1. Sc(CH3NC(CH3)NCH2) bound to the mixed Al–Sc termination of Al3Sc(111): optB88-vdW//rev-vdW-DF2 (remark: the same calculation in rev-vdW-DF2 missed its lab check) formation energy ΔE_f with respect to solid scandium and gaseous CH4, NH3 and H2 2.50 eV
2. tetragonal (P42/nmc) phase of Hf0.5Zr0.5O2 doped with Sc on 12.5% of cation sites, with 3.12% of the O sites vacant for charge compensation, fully relaxed, single Hf14Zr14Sc4O62 SQS: GGA-PBEsol (remark: the same calculation in r2SCAN+rVV10 missed its lab check) E − E_Pca2_1 4.8 meV per formula unit
3. Σ19 (331)[1-10] STGB in fcc Ag: RPBE (remark: not checked against measurements) work of separation, W_sep 0.91 J m⁻²
4. CH3N(CH3)CH2C(CH3)O adsorbed on the Al/Ni termination of NiAl(110): rev-vdW-DF2 (remark: this method missed its lab check on binding energies) Gibbs adsorption energy within the harmonic approximation at 200 °C and 10 Pa 0.02 eV, Gibbs adsorption energy within the harmonic approximation at 300 °C and 10 Pa 0.35 eV, Gibbs adsorption energy within the harmonic approximation at 400 °C and 10 Pa 0.68 eV
5. amorphous HfO2 with a surface OH density of 6.7 nm⁻², surface Hf atom (bonded to 6 O, and to O of the adsorbate; 3.3 Å below the adsorbate-free surface's top heavy atom) beside intact adsorbed Si(OEt)4, 0.84 nm⁻² coverage: r2SCAN+rVV10 (remark: one small patch, and a learned potential made the glass; a bond of the surface opens) d_min(Hf–O) 1.98 Å, length of the longest hafnium–oxygen bond 2.39 Å, substrate–adsorbate bond distance d(Hf–O) 2.25 Å
6. aqueous Si-O scission with HCl as the etching species (Si(OSiH3)F2-OSiH3 cluster for SiO2), explicit solvation by 3 extra waters, 1 molar etchant in preassociated form, associative channel: ωB97M-V/SMD//B3LYP-D4 (remark: this method missed its lab check) gas-phase electronic term ΔE‡_gas of the Gibbs energy of activation at 25 °C 27.9 kJ mol⁻¹, continuum solvation term of the activation Gibbs energy ΔG‡ at 25 °C -3.8 kJ mol⁻¹, contribution of the zero-point energy change to the free energy of activation at 25 °C 8.4 kJ mol⁻¹, ΔH‡_thermal (25 °C, excl. ZPE) 1.0 kJ mol⁻¹, activation entropy term −TΔS‡ at 25 °C 56.2 kJ mol⁻¹
7. β-Si3N4(0001) with 6.0 NH2 and 6.0 NH per nm², N atom (in C4H12NSi; bonded to H, C and Si; accepting an H bond from N) of the adsorbed product of the step N-H* + SiH2(NHtBu)2 → N-SiH2(NHtBu)* + tBuNH2, coverage 0.67 per nm²: PBEsol ΔSCF on r2SCAN+rVV10 geometries (remark: not checked against measurements; the product may have lower forms) core-level N 1s binding-energy shift (relative to N bonded to H, C and Si in gaseous SiH2(NHtBu)2) -1.16 eV
8. bare Co(0001), reaction CoCp2 → C10H9Co* + H* (by C-H scission; CoCp2 = bis(cyclopentadienyl)cobalt), 0.84 nm² cell: r2SCAN+rVV10 (remark: this method missed its lab check on barriers; crowded by its periodic images; the adsorbed molecule has a nearly broken bond) energy barrier with respect to the adsorbed state 0.87 eV